First-principles data

Sr23PtNb4O32 [Amm2] by r2SCAN meta-GGA → net spin moment 0.03 μB per atom
AuCr7N16 [Amm2, #38] by r2SCAN meta-GGA → net spin moment 0.09 μB per atom